Simulation summary

Task: estimate the PBE result for monoclinic ZrPtS4 (#12) (remark: doubtful: it includes the strain energy of another functional's geometry).
Answer: ΔHf -0.84 eV atom⁻¹

Task: estimate the PBEsol result for trigonal AuNiPdSn (#156).
Answer: ΔHf -0.07 eV atom⁻¹

Q: What does MS2 give for BaSrZr2O6 (Imm2) (remark: doubtful: it includes the strain energy of another functional's geometry)?
A: The ΔHf is -3.46 eV atom⁻¹.

Task: estimate the WC result for Ga3PSb2 (I-4m2).
Answer: ΔHf -0.16 eV atom⁻¹

Q: What does PBEsol give for orthorhombic ordered PbGe0.5Si0.5O4 (#35)?
A: The ΔHf is -1.48 eV atom⁻¹.

Task: estimate the PBE+SOC result for hexagonal Mg3Hg3As2P (#174) (remark: doubtful: it includes the strain energy of another functional's geometry).
Answer: ΔHf -0.22 eV atom⁻¹

Q: What does r²SCAN give for trigonal GaAl2As2Bi (#156)?
A: The ΔHf is -0.30 eV atom⁻¹.

In the lab, VS (phase not stated) shows a formation enthalpy of -188 kJ/mol (298 K).
Task: estimate the RPBE result for VS (Cmcm) (remark: doubtful: a missing or small moment may come from starting with too little spin, or none).
Answer: ΔHf -0.84 eV atom⁻¹